BaHfN2 [P4/nmm] was studied in r²SCAN, harmonic, where its lowest zone-centre optical mode frequency calculated with r2SCAN (negative if imaginary) equals 71 cm⁻¹, its r2SCAN maximum zone-center phonon frequency without the nonanalytic correction equals 717 cm⁻¹, its lowest cell-doubling phonon frequency (r2SCAN, negative if imaginary) equals 35 cm⁻¹, its softest unstable phonon frequency calculated with the r2SCAN functional (negative, or 0 if there is none) equals 0 cm⁻¹, its maximum phonon energy ħω_max (r²SCAN) equals 753 cm⁻¹ and its mean phonon wavenumber at the r²SCAN level equals 284 cm⁻¹.
Within r²SCAN, Fe5Co4Ge [C2/m] is found to have a calculated energy band gap of 0.00 eV.
Within r²SCAN, Fe3Ga2 [R-3m] is found to have a formation energy per atom of -0.06 eV atom⁻¹.
Within the study of a defect (r²SCAN, against HSE06's band edges), a N atom occupying an O lattice site in bismuth oxytelluride [I4/mmm] is found to have a mid-gap defect formation energy in the most favourable chemical-potential limit of 1.96 eV.
WMnP2 [P21/m] was studied in r²SCAN, where its crystallographic density Dx equals 8.85 g cm⁻³, its energy above the convex hull of competing phases equals 7 meV atom⁻¹, its E_coh equals 5.00 eV atom⁻¹ and its DOS at the Fermi level equals 0.33 per eV per atom.
Within r²SCAN+rVV10, ordered Mg0.25Cd0.25Zn0.5Te [I-42m] is found to have a calculated energy band gap of 1.78 eV.
Within r²SCAN, Ti6Ir7Al16 [Fm-3m] is found to have a γ (most stable face and termination) of 1.49 J m⁻² and a work function Φ for the most stable facet and termination of 3.61 eV.
Within r²SCAN, a H interstitial in BaZnIn [Pnma] is found to have a single-atom hydrogen binding energy in the host of 0.31 eV, a relaxation volume of one H interstitial of 7.0 Å³ and a change in total magnetization of the cell upon insertion of one H atom of 0.00 μ_B.
a (201)-oriented orthorhombic calcium metatantalate surface (against: InP) was studied in band alignment (HSE06, as a correction to r²SCAN), where its HSE06 conduction band offset relative to InP equals 1.80 eV, its HSE06 hole injection barrier from InP equals 1.96 eV and its minimum carrier injection barrier from InP at the lowest-energy surface in HSE06 equals 1.80 eV.
ordered Sr0.25Ca0.75NiS2O8 [C2] was studied in PBEsol, where its magnetic moment equals 0.00 Bohr magnetons per atom.
Rb2PtC2 [P-3m1] was studied in HSE06, where its calculated energy band gap equals 1.81 eV.
CuAu-ordered GaAs0.5P0.5 was studied in r²SCAN (remark: no self-trapped carrier was found), where its self-trapping energy for holes equals 0.00 eV.